First-principles data

| crystal | symmetry | theory | volume [Å^3/atom] |
|---|---|---|---|
| Ba2SrIn2As4 | C2/m, #12 | hybrid DFT (HSE06) | 30.3 |
| ordered Zn2PtIn0.5Al0.5 | P-6m2, #187 | r2SCAN+SOC | 16.5 |
| LaEr2Al | P4/mmm, #123 | DFT (r2SCAN) | 28.7 |
| GaAl4P5 | R3m | r2SCAN+D3(BJ) | 20.2 |